{"formula": "Hf3ZrTaS10", "sg": "P3m1", "case": "neutral missing S atom (site 5 of 10), cell size N_atoms = 45", "xc": "DFT-PBEsol", "electronic density of states near the Fermi level (within about 0.4 eV) [states/eV per atom]": 0.352}
{"formula": "Nb3C2", "sg": "R-3c", "case": "(0001) surface, 15.0 Å film", "xc": "DFT-HSE06", "WF [eV]": 4.8}
{"formula": "Cs3K3TeS2Se3", "sg": "R3", "xc": "DFT-r2SCAN", "formation energy per atom [eV per atom]": -1.1}
{"formula": "GaBiO4 (010) surface", "sg": "Cmmm", "case": "film 10.1 angstroms in thickness", "xc": "DFT-r2SCAN", "E_vac − E_CBM [eV]": 7.4}